Simulation summary

AlBrCl on Al-terminated D0₂₃-ZrAl3(110) was studied in rev-vdW-DF2, where its shortest Al–Zr bond length between adsorbate and surface equals 2.70 Å, its shortest bond from adsorbate Al to surface Al equals 2.92 Å, its shortest Br–Al bond length between adsorbate and surface equals 2.88 Å, its shortest Cl–Al bond length between adsorbate and surface equals 2.64 Å, its aluminum–bromine bond length in the adsorbate equals 2.39 Å and its aluminum–chlorine bond length in the adsorbate equals 2.23 Å.